Relaxed structures from a DFT study of these cases:
- an As vacancy with added F near the interface of Al2O3 on cation-terminated In0.5Ga0.5As(001)
- an As vacancy near the interface of Al2O3 on cation-terminated In0.5Ga0.5As(001)

They can include metastable forms and reference structures, such as a clean host or a free molecule. Learned potentials proposed many of the starting structures, and made any amorphous part.

A periodic cell (Al58As47FGa28H2In28O98, charge +2), relaxed in r2SCAN:
262
Lattice="11.849 0 0 0 11.7451 0 0.4268 0.5867 31.418" pbc="T T T"
In 0.473 0.112 0.049
In 6.54 5.621 0.014
Ga 9.108 3.129 0.1
O 7.905 10.602 0.127
Ga 2.666 3.305 0.231
In 11.449 6.593 0.272
In 6.151 0.052 0.453
Ga 8.992 9.273 0.845
Ga 2.921 9.161 0.857
As 4.4 4.725 1.518
As 7.669 1.797 1.664
As 10.276 4.7 1.666
As 7.555 7.457 1.745
As 1.7 1.655 1.824
As 1.568 7.452 1.833
As 10.571 10.77 1.889
As 4.446 10.613 2.007
In 0.066 3.2 3.114
In 5.941 3.251 3.07
Ga 9.04 0.348 3.223
Ga 3.128 6.064 3.187
Ga 8.902 6.058 3.238
In 6.018 8.942 3.278
In 0.101 9.097 3.31
Ga 3.027 0.33 3.386
As 1.713 4.607 4.639
As 7.659 10.513 4.631
As 4.485 1.775 4.72
As 10.334 1.817 4.721
As 7.545 4.605 4.695
As 4.36 7.569 4.741
As 10.319 7.551 4.679
As 1.712 10.523 4.793
In 6.055 0.215 6.123
In 0.119 6.1 6.105
Ga 8.98 9.044 6.127
In 11.91 0.279 6.152
Ga 3.06 3.183 6.152
Ga 8.942 3.201 6.177
In 6.003 6.108 6.163
Ga 3.05 9.055 6.222
As 1.7 1.705 7.64
As 7.615 1.69 7.648
As 4.407 4.641 7.642
As 10.347 4.657 7.618
As 1.675 7.568 7.649
As 7.611 7.592 7.63
As 4.445 10.523 7.649
As 10.333 10.511 7.618
Ga 3.055 0.223 9.094
Ga 8.98 0.214 9.087
In 6.001 3.16 9.084
In 11.931 3.169 9.075
Ga 3.054 6.105 9.078
Ga 8.994 6.122 9.066
In 6.013 9.04 9.111
In 11.91 9.038 9.087
As 7.615 4.657 10.541
As 4.411 1.696 10.581
As 10.361 1.676 10.566
As 1.666 4.67 10.552
As 4.423 7.531 10.582
As 10.352 7.547 10.597
As 1.679 10.474 10.581
As 7.627 10.492 10.584
In 6.051 0.25 12.02
Ga 3.037 3.213 11.955
Ga 8.976 3.173 11.954
Ga 3.017 8.951 12.014
Ga 8.97 8.997 12.025
In 11.94 11.942 12.048
In 6.058 6.114 12.061
In 11.98 6.119 12.08
As 4.4 10.449 13.371
As 1.715 1.77 13.482
As 7.661 1.755 13.473
As 4.455 4.567 13.49
As 10.334 4.635 13.511
As 10.329 10.432 13.506
As 7.653 7.549 13.597
As 1.707 7.498 13.681
In 11.639 2.846 14.838
Ga 3.101 11.951 14.772
In 5.962 9.069 14.911
Ga 8.955 11.945 14.875
In 6.031 3.132 14.99
Ga 3.257 6.016 15.015
Ga 8.957 5.982 15.055
In 11.869 8.993 15.062
As 4.539 1.444 16.312
As 1.629 10.698 16.253
As 7.396 10.752 16.311
F 2.672 4.504 16.485
As 4.509 7.51 16.494
As 10.309 1.468 16.567
As 7.624 4.526 16.556
As 10.319 7.467 16.613
Ga 2.873 9.007 17.451
Ga 8.74 9.176 17.53
Ga 3.184 2.94 17.573
In 6.485 6.457 17.872
In 0.505 0.557 18.043
Ga 8.871 2.847 18.015
O 1.466 8.008 18.218
In 6.09 0.434 18.328
O 1.582 2.385 18.394
O 7.404 8.207 18.445
In 11.892 6.493 18.527
O 7.864 1.525 18.925
O 4.383 3.407 18.895
H 9.705 3.728 18.98
O 2.842 10.036 19.093
O 8.774 10.235 19.124
O 3.448 6.099 19.495
O 4.295 0.759 19.571
Al 1.369 9.074 19.628
O 0.688 4.816 19.67
O 5.756 10.334 19.679
Al 4.616 4.89 19.792
O 6.135 5.843 19.835
Al 7.25 9.369 19.806
O 11.509 9.404 19.87
Al 1.152 3.127 19.962
O 11.719 11.851 19.951
Al 10.218 10.741 20.144
Al 4.054 10.842 20.156
Al 4.386 2.296 20.572
O 11.682 7.031 20.567
Al 8.04 1.526 20.755
O 11.511 2.624 20.767
O 6.292 2.245 20.875
O 2.593 3.024 20.99
Al 3.128 6.857 20.985
O 2.247 8.342 20.965
O 9.625 0.572 21.097
O 7.204 8.272 21.223
Al 0.456 5.575 21.278
O 4.759 4.049 21.364
Al 6.224 6.761 21.399
Al 10.99 8.457 21.421
O 9.575 9.646 21.432
O 8.587 3.156 21.477
Al 11.472 0.961 21.658
O 3.219 10.643 21.791
Al 10.315 3.352 21.928
Al 6.734 3.732 21.912
O 2.13 5.696 21.946
O 7.378 11.959 21.893
O 4.568 6.971 21.989
O 4.32 1.231 22.147
O 10.954 4.974 22.247
O 1.304 0.982 22.373
Al 3.079 4.123 22.413
O 6.936 5.476 22.386
O 9.901 7.486 22.52
Al 8.488 8.618 22.535
Al 2.184 9.28 22.489
Al 6.007 1.111 22.602
O 0.367 9.12 22.551
Al 9.021 11.52 22.801
Al 2.902 12.124 22.832
O 10.903 11.487 23.016
O 11.05 2.326 23.183
O 6.542 2.716 23.343
Al 10.275 6.104 23.53
O 1.625 3.791 23.58
O 2.908 8.132 23.644
O 4.175 4.778 23.684
O 8.566 10.018 23.698
Al 1.102 2.095 23.796
Al 3.835 6.59 23.831
O 8.862 1.213 23.918
O 7.617 7.73 23.851
Al 11.849 10.297 23.85
Al 7.251 6.036 24.084
O 1.848 10.388 24.071
O 8.951 5.222 24.25
O 6.194 0.476 24.356
O 2.832 1.328 24.353
O 11.787 6.402 24.43
Al 7.353 1.798 24.595
Al 1.206 5.142 24.731
O 5.332 6.836 24.723
Al 10.338 1.694 24.88
Al 2.442 9.023 25.111
Al 8.2 8.971 25.12
O 12.117 1.463 25.209
Al 5.054 4.626 25.234
O 2.66 5.969 25.247
O 11.05 9.591 25.241
O 6.809 4.782 25.252
O 6.382 9.564 25.399
O 9.512 7.584 25.545
O 10.269 3.376 25.744
Al 8.557 4.156 25.702
Al 11.439 7.806 25.713
Al 6.095 11.243 25.842
Al 3.715 1.466 25.892
Al 5.433 8.177 25.906
O 4.654 3.018 25.959
O 7.858 2.531 26.062
O 9.768 0.51 26.243
O 1.279 8.346 26.213
O 3.765 8.77 26.221
O 1.064 4.313 26.296
O 4.585 11.8 26.527
O 8.62 9.711 26.714
Al 10.306 10.527 26.713
Al 0.755 1.065 26.832
O 4.559 5.357 26.891
Al 2.65 5.112 27.024
O 11.176 6.578 27.042
Al 9.41 6.657 27.05
O 2.411 1.496 27.121
Al 11.437 3.683 27.076
O 6.61 7.471 27.076
O 12.113 11.192 27.062
O 6.961 12.064 27.191
O 8.764 5.04 27.251
Al 8.481 1.275 27.352
Al 2.631 8.105 27.602
Al 4.887 3.663 27.735
O 11.561 2.083 27.851
O 1.946 6.462 27.976
Al 7.659 8.832 28.048
Al 5.632 6.329 28.119
O 3.133 3.814 28.206
O 10.851 9.452 28.212
Al 12.137 6.212 28.445
O 4.199 7.558 28.399
O 6.084 9.705 28.447
Al 5.44 12.104 28.356
O 4.937 2.09 28.461
O 8.844 2.656 28.533
O 6.302 4.61 28.463
O 8.895 7.462 28.465
Al 12.235 10.426 28.619
Al 8.048 4.213 28.717
O 11.773 4.501 28.676
O 1.983 9.533 28.685
Al 3.104 1.955 28.758
O 9.258 12.033 28.787
O 3.736 11.903 29.146
Al 10.556 1.429 29.21
Al 5.216 8.56 29.435
Al 10.021 8.471 29.463
O 8.464 9.493 29.534
O 6.211 7.107 29.742
O 11.459 7.182 29.681
O 11.758 11.785 29.713
Al 3.046 10.474 29.765
Al 8.103 11.155 29.783
O 6.548 12.028 29.827
O 1.738 2.137 29.914
Al 0.649 3.539 30.014
O 8.343 4.737 30.436
O 10.902 2.682 30.563
O 4.195 9.373 30.587
H 4.142 3.255 30.684
O 1.495 4.652 31.071
O 10.48 8.801 31.189
O 2.151 10.774 31.249

A periodic cell (Al58As47FGa28H2In28O98, charge +2), relaxed in r2SCAN:
262
Lattice="11.849 0 0 0 11.7451 0 0.4268 0.5867 31.418" pbc="T T T"
In 6.526 5.638 0.012
In 0.48 0.112 0.057
Ga 9.097 3.143 0.102
O 7.896 10.602 0.147
Ga 2.671 3.323 0.246
In 11.444 6.597 0.273
In 6.144 0.056 0.476
Ga 2.912 9.155 0.842
Ga 8.99 9.275 0.86
As 4.396 4.741 1.52
As 7.662 1.81 1.663
As 10.266 4.708 1.664
As 7.545 7.464 1.745
As 1.698 1.663 1.825
As 1.559 7.457 1.831
As 10.569 10.779 1.888
As 4.426 10.61 2.002
In 0.057 3.206 3.112
In 5.934 3.261 3.073
Ga 9.036 0.36 3.22
Ga 3.117 6.074 3.188
Ga 8.892 6.065 3.239
In 6.006 8.949 3.278
In 0.095 9.104 3.312
Ga 3.019 0.333 3.389
As 1.701 4.619 4.631
As 7.652 10.523 4.617
As 4.478 1.781 4.715
As 10.325 1.827 4.718
As 7.535 4.615 4.694
As 4.349 7.577 4.739
As 10.309 7.56 4.674
As 1.7 10.531 4.794
In 6.054 0.222 6.117
Ga 3.048 3.195 6.141
In 0.105 6.108 6.104
Ga 8.968 9.057 6.122
In 11.899 0.288 6.152
Ga 8.932 3.212 6.177
In 5.991 6.117 6.163
Ga 3.04 9.063 6.223
As 1.684 1.73 7.624
As 7.609 1.699 7.643
As 4.397 4.644 7.634
As 10.333 4.669 7.617
As 1.662 7.574 7.643
As 7.596 7.607 7.62
As 4.44 10.535 7.636
As 10.316 10.526 7.614
Ga 8.971 0.232 9.093
Ga 3.054 0.255 9.062
In 5.992 3.166 9.08
In 11.908 3.175 9.079
Ga 3.039 6.104 9.07
Ga 8.973 6.138 9.06
In 5.997 9.047 9.108
In 11.893 9.047 9.077
As 1.661 4.66 10.549
As 7.602 4.66 10.535
As 1.673 10.523 10.52
As 4.403 1.707 10.579
As 10.344 1.694 10.587
As 4.407 7.526 10.567
As 10.329 7.56 10.581
As 7.6 10.515 10.573
Ga 2.995 9 11.934
In 6.043 0.272 12.033
Ga 3.026 3.205 11.97
Ga 8.957 3.197 11.983
In 11.951 6.107 12.048
Ga 8.942 9.021 12.005
In 11.965 11.966 12.039
In 6.024 6.086 12.057
As 4.379 10.445 13.346
As 10.338 10.459 13.449
As 1.734 1.758 13.53
As 7.604 1.804 13.512
As 4.388 4.586 13.534
As 10.32 4.659 13.527
As 7.641 7.526 13.54
As 1.613 7.651 13.55
Ga 3.155 6.245 14.81
In 5.961 9.042 14.84
Ga 3.054 11.854 14.814
Ga 9.009 11.996 14.811
In 11.66 2.891 14.853
In 5.976 3.187 15.086
Ga 9.039 6.122 15.089
In 11.684 8.919 15.088
As 1.532 10.591 16.241
As 7.618 10.557 16.172
As 4.669 1.236 16.311
F 2.036 5.178 16.256
As 4.475 7.519 16.438
As 7.68 4.541 16.539
As 10.334 1.482 16.579
As 10.456 7.299 16.753
Ga 8.864 9.004 17.536
Ga 2.905 9.056 17.491
In 6.489 6.454 17.799
Ga 8.905 2.869 18.029
In 0.434 0.371 18.081
O 1.535 7.819 18.141
In 6.487 11.927 18.088
Ga 3.467 1.912 18.187
In 1.724 5.786 18.199
O 7.374 8.204 18.426
O 1.645 2.076 18.576
O 7.908 1.516 18.942
O 4.377 3.313 18.986
H 9.703 3.728 19.035
O 3.15 10.022 18.966
O 8.748 10.227 19.085
O 3.397 5.981 19.483
O 4.084 0.849 19.64
O 0.827 4.635 19.654
Al 0.911 8.376 19.676
O 5.881 10.507 19.683
Al 4.667 4.793 19.809
O 6.077 5.862 19.789
O 11.297 9.288 19.785
Al 7.264 9.369 19.782
O 11.682 11.734 20.015
Al 1.212 2.93 20.071
Al 10.154 10.708 20.143
Al 4.101 10.865 20.114
O 11.874 7.084 20.59
Al 4.433 2.289 20.739
Al 8.024 1.495 20.774
O 11.51 2.552 20.788
O 2.281 8.329 20.824
O 6.303 2.231 20.931
Al 3.142 6.847 21.016
O 9.6 0.556 21.116
O 2.633 2.961 21.116
Al 0.469 5.531 21.178
O 7.18 8.273 21.206
O 4.777 4.057 21.421
Al 6.243 6.74 21.365
Al 10.902 8.431 21.424
O 8.589 3.131 21.506
O 9.516 9.656 21.464
Al 11.453 0.889 21.666
O 3.249 10.626 21.752
Al 10.322 3.312 21.927
O 2.138 5.659 21.904
O 4.59 6.94 21.947
O 7.381 11.94 21.942
Al 6.793 3.702 21.963
O 10.957 4.961 22.149
O 4.359 1.161 22.219
O 1.294 0.95 22.383
O 6.961 5.468 22.367
Al 2.174 9.278 22.357
Al 3.068 4.122 22.467
O 9.843 7.44 22.469
Al 8.439 8.624 22.545
O 0.346 9.134 22.468
Al 6.034 1.069 22.684
Al 9.01 11.51 22.827
Al 2.89 12.06 22.855
O 10.885 11.478 23.035
O 11.053 2.335 23.212
O 6.551 2.703 23.396
Al 10.28 6.061 23.465
O 2.871 8.105 23.543
O 1.614 3.792 23.606
O 4.166 4.783 23.719
O 8.554 10.009 23.723
Al 1.1 2.082 23.8
Al 11.855 10.28 23.815
O 8.87 1.21 23.946
Al 3.816 6.589 23.869
O 7.604 7.728 23.855
O 1.858 10.384 23.992
Al 7.26 6.034 24.072
O 8.961 5.208 24.224
O 6.223 0.464 24.416
O 2.827 1.309 24.363
O 11.759 6.388 24.399
Al 7.373 1.789 24.648
Al 1.184 5.147 24.742
O 5.325 6.859 24.713
Al 10.345 1.702 24.9
Al 2.43 9.001 25.026
Al 8.191 8.965 25.139
O 12.122 1.466 25.222
Al 5.075 4.596 25.242
O 6.822 4.793 25.247
O 2.63 6.001 25.239
O 11.052 9.587 25.212
O 6.385 9.564 25.417
O 9.496 7.593 25.554
Al 8.574 4.167 25.707
Al 11.421 7.803 25.691
O 10.28 3.39 25.756
Al 3.715 1.452 25.903
Al 5.428 8.182 25.911
Al 6.108 11.232 25.897
O 4.668 2.998 25.968
O 7.871 2.551 26.095
O 3.748 8.78 26.146
O 1.272 8.347 26.152
O 9.771 0.522 26.268
O 1.066 4.327 26.309
O 4.591 11.799 26.558
O 8.623 9.726 26.718
Al 10.313 10.531 26.703
Al 0.758 1.069 26.844
O 4.557 5.352 26.869
Al 2.648 5.124 27.029
O 11.177 6.588 27.034
O 12.115 11.192 27.049
O 2.414 1.501 27.134
Al 11.442 3.691 27.094
Al 9.409 6.671 27.06
O 6.628 7.47 27.061
O 6.969 12.082 27.225
O 8.766 5.056 27.252
Al 8.492 1.29 27.387
Al 2.624 8.128 27.547
Al 4.885 3.665 27.743
O 11.564 2.091 27.861
O 1.946 6.488 27.96
Al 5.639 6.333 28.097
Al 7.664 8.845 28.052
O 3.133 3.828 28.207
O 10.849 9.461 28.206
O 4.209 7.584 28.323
O 6.302 4.617 28.447
Al 12.139 6.231 28.442
O 6.082 9.708 28.428
Al 5.438 12.121 28.384
O 4.934 2.103 28.485
O 8.851 2.679 28.548
O 8.895 7.474 28.475
O 1.988 9.543 28.648
Al 12.236 10.432 28.61
Al 8.047 4.229 28.72
O 11.779 4.519 28.685
Al 3.1 1.966 28.774
O 9.26 12.058 28.825
Al 10.575 1.437 29.23
O 3.731 11.914 29.163
Al 5.204 8.563 29.407
Al 10.023 8.488 29.469
O 8.463 9.51 29.534
O 6.184 7.105 29.727
O 11.464 7.203 29.676
O 11.773 11.791 29.706
Al 3.038 10.474 29.751
Al 8.103 11.168 29.806
O 6.54 12.025 29.847
O 1.732 2.152 29.92
Al 0.649 3.558 30.031
O 8.334 4.757 30.435
O 10.906 2.696 30.572
O 4.18 9.362 30.563
H 4.132 3.265 30.686
O 1.5 4.673 31.078
O 10.475 8.81 31.193
O 2.135 10.761 31.232

A periodic cell (Al58As47FGa28H2In28O98), relaxed in r2SCAN:
262
Lattice="11.849 0 0 0 11.7451 0 0.4268 0.5867 31.418" pbc="T T T"
In 6.526 5.645 0.019
In 0.476 0.13 0.062
Ga 9.098 3.152 0.101
O 7.87 10.602 0.147
Ga 2.671 3.329 0.248
In 11.442 6.609 0.275
In 6.134 0.077 0.474
Ga 2.908 9.18 0.849
Ga 8.978 9.285 0.855
As 4.393 4.753 1.518
As 7.658 1.826 1.661
As 10.261 4.723 1.663
As 7.538 7.476 1.747
As 1.693 1.678 1.829
As 1.555 7.478 1.828
As 10.558 10.792 1.88
As 4.422 10.634 2.008
In 0.054 3.226 3.117
In 5.932 3.279 3.08
Ga 9.031 0.376 3.22
Ga 3.112 6.092 3.186
Ga 8.888 6.083 3.244
In 6.002 8.968 3.281
In 0.087 9.124 3.313
Ga 3.012 0.351 3.399
As 1.698 4.642 4.624
As 7.647 10.545 4.611
As 4.472 1.802 4.716
As 10.319 1.846 4.711
As 7.53 4.636 4.696
As 4.342 7.593 4.73
As 10.305 7.579 4.671
As 1.692 10.549 4.796
In 6.052 0.244 6.123
Ga 3.043 3.222 6.145
In 0.103 6.128 6.109
Ga 8.963 9.081 6.123
In 11.893 0.314 6.162
Ga 8.932 3.232 6.181
In 5.98 6.138 6.172
Ga 3.033 9.075 6.226
As 7.606 1.724 7.635
As 1.677 1.765 7.617
As 4.385 4.667 7.635
As 10.336 4.688 7.611
As 1.655 7.591 7.643
As 7.587 7.636 7.607
As 4.436 10.549 7.62
As 10.307 10.551 7.606
Ga 3.05 0.277 9.046
Ga 8.968 0.261 9.103
In 5.991 3.191 9.085
In 11.911 3.207 9.106
Ga 3.023 6.118 9.093
Ga 8.971 6.166 9.051
In 5.996 9.075 9.118
In 11.886 9.074 9.079
As 4.411 1.705 10.548
As 7.607 4.69 10.507
As 1.657 10.571 10.49
As 10.337 1.719 10.586
As 1.658 4.678 10.581
As 4.396 7.562 10.553
As 10.313 7.595 10.561
As 7.596 10.549 10.574
Ga 2.983 9.061 11.914
Ga 3.042 3.175 11.978
Ga 8.952 3.236 11.991
In 6.039 6.126 12.033
Ga 8.942 9.058 12.021
In 11.957 0.246 12.057
In 6.039 0.297 12.059
In 11.921 6.154 12.064
As 4.369 10.476 13.347
As 4.441 4.584 13.442
As 1.725 1.744 13.518
As 7.606 1.837 13.511
As 10.288 4.688 13.503
As 7.62 7.578 13.526
As 1.599 7.739 13.479
As 10.342 10.489 13.468
Ga 2.989 6.108 14.663
Ga 9.049 0.325 14.837
Ga 3.028 11.853 14.845
In 11.892 3.189 14.909
F 1.532 4.863 14.95
In 5.906 9.038 14.87
In 5.973 3.228 15.09
Ga 9.018 6.161 15.071
In 11.704 8.952 15.126
As 7.585 10.624 16.151
As 4.647 1.279 16.306
As 4.377 7.418 16.306
As 1.578 10.559 16.325
As 10.417 1.636 16.513
As 7.67 4.579 16.549
As 10.409 7.332 16.742
Ga 8.793 9.009 17.472
Ga 2.867 8.879 17.554
In 6.369 6.47 17.77
In 1.838 5.433 17.89
Ga 8.926 2.893 18.027
In 0.389 0.405 18.053
In 6.459 11.959 18.106
Ga 3.448 1.923 18.199
O 1.527 7.703 18.155
O 7.286 8.225 18.377
O 1.65 2.008 18.66
O 7.94 1.517 18.933
O 3.466 9.825 18.929
O 4.444 3.24 19.039
H 9.688 3.759 19.055
O 8.767 10.165 19.072
O 3.459 5.938 19.506
O 4.086 0.799 19.624
Al 0.84 8.177 19.652
O 0.88 4.594 19.786
Al 4.692 4.76 19.815
O 6.127 5.817 19.786
O 11.285 9.189 19.814
Al 7.27 9.352 19.766
O 5.973 10.573 19.752
O 11.689 11.644 19.986
Al 1.229 2.923 20.124
Al 10.168 10.622 20.121
Al 4.157 10.821 20.11
Al 4.452 2.238 20.733
O 11.82 7.019 20.701
Al 8.056 1.456 20.767
O 11.516 2.466 20.811
O 2.23 8.274 20.808
O 6.323 2.155 20.945
Al 3.164 6.822 20.965
O 9.621 0.504 21.1
O 2.679 2.912 21.162
Al 0.52 5.485 21.223
O 7.195 8.246 21.195
Al 6.252 6.712 21.346
O 4.846 4.015 21.433
O 8.606 3.092 21.508
Al 10.903 8.396 21.468
O 9.52 9.639 21.494
Al 11.47 0.805 21.609
O 3.236 10.589 21.729
Al 10.344 3.266 21.929
Al 6.782 3.673 21.941
O 2.198 5.671 21.978
O 4.604 6.947 21.952
O 7.421 11.911 21.967
O 4.383 1.093 22.217
O 10.984 4.909 22.19
Al 2.16 9.239 22.317
O 1.289 0.908 22.381
O 6.989 5.447 22.358
Al 3.098 4.1 22.473
O 9.823 7.42 22.517
O 0.342 9.112 22.512
Al 8.426 8.603 22.554
Al 6.061 1.047 22.664
Al 9.032 11.473 22.819
Al 2.893 12.025 22.847
O 10.899 11.465 23.04
O 11.062 2.348 23.262
O 6.573 2.688 23.39
Al 10.309 6.019 23.451
O 2.873 8.112 23.544
O 1.625 3.769 23.611
O 4.186 4.774 23.709
O 8.553 9.984 23.74
Al 1.085 2.063 23.779
Al 3.804 6.577 23.791
Al 11.874 10.28 23.83
O 7.568 7.71 23.872
O 8.892 1.176 23.961
Al 7.329 5.993 24.042
O 1.869 10.394 24.005
O 8.992 5.187 24.241
O 2.837 1.308 24.347
O 6.237 0.456 24.418
O 11.764 6.377 24.414
Al 7.394 1.775 24.632
Al 1.193 5.126 24.73
O 5.259 6.819 24.75
Al 10.359 1.696 24.901
Al 2.437 9.001 25.018
Al 8.178 8.952 25.146
O 12.134 1.449 25.229
Al 5.071 4.703 25.249
O 2.636 5.973 25.239
O 11.056 9.589 25.227
O 6.835 4.816 25.258
O 6.37 9.559 25.43
O 9.483 7.596 25.567
Al 8.574 4.156 25.72
Al 11.421 7.796 25.682
O 10.273 3.374 25.787
Al 3.722 1.493 25.88
Al 5.41 8.167 25.901
Al 6.108 11.237 25.896
O 4.652 3.062 25.968
O 7.864 2.542 26.092
O 1.275 8.344 26.148
O 3.743 8.793 26.162
O 9.779 0.52 26.292
O 1.057 4.329 26.315
O 4.601 11.841 26.558
O 8.616 9.726 26.724
Al 10.312 10.527 26.701
Al 0.77 1.068 26.846
O 4.55 5.388 26.911
Al 2.641 5.135 27.017
O 11.17 6.6 27.042
O 2.423 1.52 27.124
Al 11.444 3.686 27.1
Al 9.404 6.675 27.065
O 6.607 7.485 27.079
O 12.124 11.194 27.063
O 6.973 12.076 27.238
O 8.764 5.059 27.261
Al 8.491 1.293 27.388
Al 2.619 8.138 27.548
Al 4.877 3.69 27.735
O 11.578 2.09 27.875
O 1.942 6.496 27.962
Al 5.625 6.352 28.121
Al 7.655 8.852 28.054
O 3.122 3.842 28.212
O 10.844 9.469 28.216
Al 12.137 6.237 28.441
O 4.193 7.607 28.356
Al 5.433 12.147 28.372
O 4.933 2.127 28.485
O 6.298 4.634 28.464
O 8.886 7.476 28.483
O 6.088 9.725 28.455
O 8.841 2.687 28.551
Al 12.231 10.437 28.621
Al 8.04 4.237 28.724
O 11.774 4.525 28.69
O 1.982 9.551 28.663
Al 3.099 1.986 28.763
O 9.25 12.07 28.844
Al 10.575 1.436 29.234
O 3.728 11.931 29.156
Al 5.2 8.583 29.423
Al 10.015 8.493 29.47
O 8.461 9.517 29.538
O 6.175 7.122 29.747
O 11.46 7.207 29.679
O 11.768 11.794 29.719
Al 3.037 10.493 29.752
Al 8.081 11.173 29.801
O 6.527 12.049 29.848
O 1.735 2.159 29.92
Al 0.651 3.563 30.028
O 8.334 4.767 30.439
O 10.907 2.701 30.575
O 4.181 9.39 30.577
H 4.134 3.269 30.693
O 1.5 4.677 31.078
O 10.47 8.817 31.194
O 2.135 10.784 31.234
